Computed values

Crystal  Symmetry  Case  Method  Remark  net spin within the atom's Voronoi cell [electrons]
polar orthorhombic hafnium oxide  Pca2_1  O–O complex (O_i–O_i), charge -1, spin 1/2, about C1 symmetry, nucleus: Hf with 7 O at 2.05 to 2.24 Å, 2.05 Å from the atom with the most spin  r2SCAN on HSE06 geometries  this charge is never the stable one; the electron may be partly the host's own  -0.009